DFT results

| Formula | Space group | System | Functional | Result |
|---|---|---|---|---|
| ordered BaIn0.5Ga3.5 | P-4m2 | neutral missing gallium atom (site 4 of 5), simulation box of 30 atoms | PBEsol | electronic DOS in a window of about ±0.4 eV centered on the Fermi energy 0.320 states/eV per atom |
| C5NbZr4 | R-3m | - | HSE06 | electronic DOS in a window of about ±0.4 eV centered on the Fermi energy 0.179 states/eV per atom |
| (10-10) Ba2F6Mg surface | P-3m1 | 19.9 Å thick | PBEsol | E_vac − E_VBM 5.9 eV |
| (11-20) CaCl3Rb surface | R3c | 11.3 Å thick | PBEsol | computed bandgap energy 4.9 eV |
| TiCoGa2 | - | (001) film, about 9 Å thick (on the ordered crystal's own axes), with In for the outermost Ga | rMS-RPBEl | work function Φ 3.7 eV |
| O6PbRu2Ti | R3 | gallium substituting for lead, 1/4 substitution | r2SCAN | cell length a 5.245 angstrom; unit-cell edge length c 14.61 angstrom; ⟨dNN⟩ (dopant site, 3-fold coordination) 1.922 angstrom; change in average atomic volume -1.250 % |
| NiPt4 | I4/m | - | LDA | magnetic moment 0.2 Bohr magnetons per atom |
| Ti2Nb3MoSi2 | C2 | - | r2SCAN | V/N 16 Å^3/atom |